Calculated properties

When the reaction [C4H10O2Si]H* + HfCp(NMe2)3 → [C4H10O2Si]Hf(C5H5)(NMe2)2* + HNMe2 (HfCp(NMe2)3 = (cyclopentadienyl)tris(dimethylamido)hafnium) at a full inhibitor layer of butyltrihydroxysilane (bound by Si(nBu)(OH)3 + H* → SiC4H11O2* + H2O; 2.8 per nm²) on a-SiO$_2$ with a surface OH coverage of 4.1 per nm² (1.45 nm² periodic slab, gas held at 10 Pa) is calculated with transition-state theory on ωB97M-V//r²SCAN+rVV10 (remark: not checked against measurements; from a constrained structure, not a true saddle; one patch of a glass that a learned potential made; the slab has a lower form; the true top may be higher; with estimated vibrations), the E$_a$(from adsorbed state, 250 °C) in the Arrhenius rate law is 0.62 eV, the log10 of the surface reaction rate constant relative to the adsorbed state, k in s⁻¹, T = 250 °C is 4.3, the log10 of the back-reaction rate constant in s⁻¹ at 250 °C is -0.9 and the log10 of the reactive sticking probability at 250 °C is -5.0.
When Ag_Au at the (111) CTB in gold (Fm$\bar{3}$m) is calculated with r²SCAN (VASP), the silver Bader net charge at the nearest site to the fault plane is 0.3 e, the distance from Ag on the site closest to the fault plane to its nearest Au neighbor is 2.914 Å, the Ag off-site displacement (site nearest the fault plane) is 0.00 Å, the net atomic charge of Ag from Bader analysis, far from the fault is 0.3 e, the minimum Ag–Au distance far from the fault plane is 2.911 Å and the off-site shift Δr(Ag) at a site remote from the fault is 0.00 Å.
We ran r2SCAN on substitutional N at the O site in a-InGaZnO with In:Ga:Zn = 4:1:1 (averaged across sites) (remark: a learned potential made the glass; not checked against measurements, and a related check on crystals missed) and found that its transition level (+/-) above E$_v$ is 0.83 eV.
When the reaction CHCC(C)CHCHC* → CCHCHC(C)CC* + H* on Ir(211) is calculated with harmonic transition-state theory on RPBE//rev-vdW-DF2, the base-10 logarithm of the forward reaction rate constant in s⁻¹ at 200 °C is 4.2, the base-10 logarithm of the forward reaction rate constant in s⁻¹ at 300 °C is 5.9, the base-10 logarithm of the forward reaction rate constant in s⁻¹ at 400 °C is 7.1 and the 300 °C reverse rate constant per site at unit coverages, log10(k/s⁻¹) is 5.8.
We ran HSE06 on As$_\text{O}$ in wurtzite zinc oxide (P6$_3$mc) (charge 0, spin 1/2, about Cs symmetry, nucleus: O with 4 Zn at 1.97 to 1.98 Å, 3.21 Å from the atom with the most spin) and found that its ¹⁷O HFC principal value A$_{ii}$ (lowest in magnitude) is -19.5 MHz, its intermediate-magnitude principal value of the ¹⁷O hyperfine tensor is -19.6 MHz, its oxygen-17 hyperfine interaction tensor eigenvalue farthest from zero is -47.8 MHz and its core spin-polarisation contribution to A$_{iso}$(¹⁷O) is 7.79 MHz.
We ran DD-RSH-CAM on Ta$_\text{i}$ in anatase (titanium dioxide) (remark: this charge state isn't settled) and found that its Ta–O nearest-neighbour bond length for charge +5 is 1.84 Å, its Ta–O nearest-neighbour bond length for charge +4 is 1.86 Å and its Ta–O nearest-neighbour bond length for charge +1 is 1.91 Å.
We ran r²SCAN+rVV10 on rescaled rev-vdW-DF2 geometries on P in place of one Si atom 5.4 Å below the Si-terminated C49-TiSi2(021) surface (axes a < c < b) (remark: the same calculation in rev-vdW-DF2 missed its lab check on pure metals; the real surface would probably be partly covered by its own adatoms) and found that its ΔE$_{sub}$ (P from PH$_3$(g) − 3/2 H$_2$(g), Si to Si(s)) is -0.46 eV.
When the gas-phase dissociative electron attachment e⁻ + Mg(NH2)(NEtMe) → Mg(NEtMe) + NH2⁻ is calculated with CCSD(T)//ωB97X-D3(BJ) (remark: not checked against measurements), the E$_{th}$ (thermochemical, 0 K) is 2.93 eV.
When one Zn atom on free-standing monolayer 1H-WS2 with one W vacancy (where it lands, in a periodic sheet of 80 atoms) is calculated with HSE06+rVV10 on r²SCAN+rVV10 geometries, the E$_{HOMO}$ − E$_{vac}$ (atom side) is -5.85 eV and the LUMO energy relative to the vacuum level on the atom's side is -5.12 eV.
We ran harmonic transition-state theory on RPBE//rev-vdW-DF2 on the reaction NH2* → NH* + H* on W(110) and found that its base-10 logarithm of the forward reaction rate constant in s⁻¹ at 200 °C is 8.2, its base-10 logarithm of the forward reaction rate constant in s⁻¹ at 300 °C is 9.1, its base-10 logarithm of the forward reaction rate constant in s⁻¹ at 400 °C is 9.7 and its 300 °C reverse rate constant per site at unit coverages, log10(k/s⁻¹) is 0.1.
We ran HSE06 on P$_\text{Si}$ in β-silicon nitride (charge 0, spin 1/2, about C1 symmetry, nucleus: N with 1 P at 1.67 Å and 2 Si at 1.74 to 1.76 Å, 1.67 Å from the atom with the most spin) (remark: this charge is never the stable one) and found that its smallest-magnitude principal value of the ¹⁴N hyperfine tensor is 60.9 MHz, its ¹⁴N HFC principal value A$_{ii}$ (second largest in magnitude) is 61.4 MHz, its largest-magnitude principal component of the nitrogen-14 hyperfine interaction is 71.2 MHz and its core-polarization contribution to the ¹⁴N isotropic hyperfine coupling constant is -1.75 MHz.
When WF6 adsorbed on a full inhibitor layer of aniline (bound by aniline → C6H6N* + ½ H2; 4.5 per nm²), less one molecule per cell, on clean (100) surface of TiN (cell footprint 1.78 nm²) is calculated with optB88-vdW//r²SCAN+rVV10 (remark: not checked against measurements; it binds more strongly between the inhibitors; the adsorbed precursor is ionized, so this holds only at about one per cell), the energy of molecular adsorption, with negative values meaning bound is -0.81 eV.
When dissociative ionization of gaseous IrOF$_4$ into IrOF$_3$ + F⁺ + 2 e⁻ by electron impact is calculated with PBE0-D3(BJ)//ωB97X-D3(BJ) (remark: not checked against measurements), the E$_{th}$ (thermochemical, 0 K) is 20.04 eV.
We ran rev-vdW-DF2 on star-C4 adsorbed on Al/Rh-terminated RhAl(110) (star-C4: three bare carbon atoms around a fourth) and found that its shortest adsorbate-to-substrate C–Rh bond distance is 2.04 Å, its shortest adsorbate-to-substrate C–Al bond distance is 2.03 Å and its C–C bond length in the adsorbate is 1.46 Å.
We ran RPBE//rev-vdW-DF2 on HI adsorbed on IrAl(110) exposing both Al and Ir atoms (remark: the same calculation in rev-vdW-DF2 missed its lab check) and found that its E$_{ads}$ (negative if bound) is -0.10 eV.
We ran rev-vdW-DF2//r²SCAN+rVV10 on a neutral Sb atom on Ge's site in H-covered Ge(001)-2×1 (1.28 nm² cell) (remark: r2SCAN+rVV10 missed its lab check) and found that its energy of the atom in the outermost layer relative to the ninth layer is 0.09 eV, its ΔE(9→2), negative when favorable is -0.14 eV, its segregation energy from layer 9 to layer 3 (between dimer rows), negative if favorable is -0.11 eV, its layer-9-to-layer-3 segregation energy, beneath-dimer-row position, negative values favour segregation is -0.10 eV, its fourth-layer segregation energy between the dimer rows, referenced to the ninth layer, negative if favourable is -0.13 eV and its ΔE$_{seg}$ (L9 → L4, sub-dimer-row site), <0 favourable is -0.02 eV.
When the gas-phase reaction Si(CF3)Cl3 → SiCl3 + CF3 is calculated with r²SCAN-D4//PBE0-D3(BJ), the BDE_298 is 319.2 kJ mol⁻¹.
We ran PBEsol + transition-state theory with r²SCAN vibrations on V$_\text{Si}$ in lutetium monosilicide (Cmcm) (remark: the same calculation in r2SCAN missed its lab check on diffusion in compounds; a lower path may exist) and found that its log10(D$_{defect}$,b / cm² s⁻¹) at 300 °C is -37.4.
When dissociative electron attachment to gas-phase AlF$_2$I yielding AlFI⁻ + F is calculated with CCSD(T)//ωB97X-D3(BJ) (remark: not checked against measurements), the E$_{th}$ (thermochemical, 0 K) is 4.18 eV.
When the reaction HCl(g) → HCl(surface, split or whole) on aminated m-HfO$_2$(001) surface with 3.8 bridging NH$_2$ and 3.8 bridging OH groups per nm², following uptake of 5.7 HCl molecules per nm² (simulation cell with a 1.05 nm² cross-section parallel to the surface) is calculated with HSE06//r²SCAN+rVV10 (remark: not checked against measurements; a rebuilt layer, which a real surface needn't reach; the starting surface has a lower form), the mean energy of reaction for building up this coverage from zero is -1.19 eV and the mean differential reaction energy over the coverage step from 3.8 per nm² to this coverage is -0.52 eV.
When N in an interstitial site at the coherent twin boundary with (112) twin plane in molybdenum (Im$\bar{3}$m) is calculated with r2SCAN (remark: not checked against measurements; may not be converged with the cell's size), the segregation energy at the lowest-energy site in the fault (negative = bound) is -1.369 eV.
We ran r²SCAN ΔSCF on HSE06 geometries on a Si atom (bonded to 1 H at 1.48 Å and 4 O at 1.69 to 1.81 Å; bonded to the added H; 2.6 Å into the amorphous SiO2 from the interface) at interstitial H (charge -1; 3.8 Å into the amorphous SiO2 from the interface) in a stack of SiO2 on Si(001) (model 2) (remark: atoms' shifts narrowly missed their lab check; one small model of the interface; the frozen core made Si's shifts 12% too large in test molecules; includes this model's interface dipole) and found that its Si 2p binding energy shift with respect to the average in the interior of defect-free silicon is 2.41 eV.
We ran PBE0-D3(BJ)//ωB97X-D3(BJ) on the gas-phase dissociative ionization e⁻ + GaMe(OMe)2 → GaMe(OMe) + OCH3⁺ (rearranged) + 2 e⁻ (remark: not checked against measurements) and found that its E$_{th}$ (thermochemical, 0 K) is 11.00 eV.
When a surface O atom (bonded to Zn, and to Mo of the adsorbate; 0.2 Å below the adsorbate-free surface's top heavy atom) beside intact adsorbed MoF6 on amorphous InGaZnO$_4$ surface at a coverage of 6.9 OH per nm² (adsorbed at a surface density of 0.86 × 10¹⁴ per cm²) is calculated with r²SCAN on r²SCAN+rVV10 geometries (remark: one small patch, and a learned potential made the glass; the surface is metastable, as it has a lower form; at best metastable, as a reacted form is lower; a bond of the surface opens; less sure, as electrons probably drifted into a level that the hole pulls down), the Q$_{Bader}$ of O (final state, incl. core-hole charge) is -0.65 e.